Calculated properties

Calculations on an O atom (neighbours Ga at 1.85 Å (which has 4 O), Zn at 1.91 Å (4 O), Zn at 1.97 Å (4 O)) in a-InGaZnO<sub>4</sub> (cooling rate 270 K/ps) (sample 1, generated by quenching, no defect introduced, smeared by 1 eV, energy axis anchored to the peak position measured for ZnO) with r²SCAN with a full core hole (remark: not checked against measurements; a learned potential made the glass) yield an O K-edge σ<sub>abs</sub> at peak 1 of 2 of 1.05 Mb and an O K-edge XAS peak cross-section (peak 2 of 2) of 0.56 Mb.